PbCdOCl2 (P21/c), (001) surface, 8.9 Å film
functional: DFT (r2SCAN)
electron affinity: 4.0 eV

KLiCu₂Br₄ (001) (I222, #23), 8.3 Å thick
functional: hybrid DFT (HSE06)
electron affinity: 2.6 eV

Hg₄ZnSe₂Te₃ (100) (Imm2, #44), 6.6 Å thick
functional: DFT (PBEsol)
electron affinity: 4.3 eV

W₂Mo₃S₉Se (Cm, #8), 2D sheet, 1-layer
functional: DFT (LDA)
remark: doubtful
electron affinity: 4.2 eV

3R-WS2 (R3m), sheet, 4 layers
functional: TASK
remark: doubtful
electron affinity: 3.9 eV

BiSb2GaSe6, sheet
functional: DFT (r2SCAN)
remark: doubtful
electron affinity: 5.0 eV

LiZnPO4 (I-4), (100) surface, 4.7 Å film
functional: optB88-vdW
electron affinity: 3.6 eV

LiC₂HO₂ (010) (P-1, #2), 14.1 Å thick
functional: optB88-vdW
electron affinity: 3.7 eV